Calculated properties

PBEsol gives the band of the bend of OH bonded to Hf and Si (mixed with the Si-O stretch of O bonded to Hf and Si; the higher in wavenumber of 2 such; one mode per cell) at the reacting site after the step O-H* + HfCl4 → O-HfCl3* + HCl on α-quartz SiO2(10-10) with a vicinal silanol density of 7.6 nm⁻² (lateral cell size 1.3 nm²) (remark: not checked against measurements; the product may have lower forms; rough, from few k-points) an infrared intensity (per cell, summed over both in-plane directions) of 210 km/mol.

r²SCAN molecular dynamics gives one impact of a neutral 35 eV Ar atom on rearranged form of amorphous Si3N4 with NH2 and NH (incident along the normal, aimed at a point 0.1 Å from the highest Si atom, on a line that passes 0.60 Å from H 0.7 Å above the top and 0.66 Å from N at the top, slab at 0 K, depths below the host's highest atom, negative above it) (remark: one trajectory, not a mean; a learned potential made the glass) a distance from the projectile to its nearest atom (at 30.4 fs) of 2.22 Å, a distance from the projectile to its nearest atom (at 40.7 fs) of 1.95 Å, a distance from the projectile to its nearest atom (at 63.2 fs) of 2.31 Å, a distance from the projectile to its nearest atom (at 101.8 fs) of 2.39 Å, a distance from the projectile to its nearest atom (at 171.1 fs) of 2.62 Å and a distance from the projectile to its nearest atom (at 200.7 fs) of 3.18 Å.

r²SCAN gives an In atom (bonded to 5 O; 3.89 Å from the defect) at an O vacancy holding one H (charge +1; as H on metal; the missing O was bonded to 1 In and 2 Ga; nearest metals Ga at 2.0 Å, In at 2.1 Å, Ga at 2.2 Å, Ga at 3.1 Å and In at 3.6 Å) in amorphous In-Ga-Zn-O (In:Ga:Zn = 1:4:1) (remark: not checked against measurements; a learned potential made the glass; without the cell's charged background, about 0.2 eV higher per unit of positive charge; with the core hole its sign may differ) an initial-state In 1s binding-energy shift (relative to its element's mean in the defect-free film) of 0.11 eV and an initial-state In 1s binding-energy shift (relative to the same atom without the defect) of -0.02 eV.

r²SCAN on HSE06 geometries predicts that In-site Na (Na_In) in InP (indium(III) phosphide) (charge -1, spin 1/2, about C3v symmetry, nucleus: Na with 4 P at 2.66 to 2.79 Å, part of the defect, 2.79 Å from the atom with the most spin) (remark: the isotropic part lacks core polarization) has an isotropic ²³Na hyperfine coupling a of -0.66 MHz and an axial ²³Na hyperfine coupling b (A∥ = a + 2b) of 6.44 MHz.